Calculated properties

- GaSb (F-43m) with Cd on 1.56% of the Ga sites (2.7×10²⁰ cm⁻³), periodic array of neutral dopants, at the undoped r2SCAN+rVV10 lattice, no spin-orbit coupling: TASK on r2SCAN geometries (remark: the same calculation in HSE06 missed its lab check) rise of the absorption edge (undoped host with as many holes in rigid bands) 0.322 eV, optical effective mass (undoped host with as many holes in rigid bands) 0.293 m_e, unscreened plasma energy (undoped host with as many holes in rigid bands) 1.14 eV
- gaseous PH2Cl, name: chlorophosphine: binary-encounter-Bethe (BEB) theory on G0W0 levels//ωB97X-D3(BJ) (remark: this method missed its lab check) peak total electron-impact ionization cross section 7.97 Å²
- Ti at the coincidence interface of Rh(111) with Ti(0001), one solute atom per 1.00 nm², matched at 16:13 surface cells, rotated by 13.9°, Ti strained by 1.6% and 1.6%: PBEsol (remark: the same calculation in r2SCAN missed its lab check; an idealized interface, with no sites tried inside the Ti; the conductor would break within itself first) Rice-Wang change in the work of separation per solute atom (negative if embrittling) (solute on the Rh fracture surface) -0.39 eV
- diamond(111), with one H on each top C atom, after adsorbing 9.1 O per nm², removal of one surface atom as CO2(g), 0.88 nm² cell: rev-vdW-DF2//r2SCAN+rVV10 (remark: not checked against measurements; an upper bound) removal energy (at the easiest site found, with any ligands taken from the surface) 4.15 eV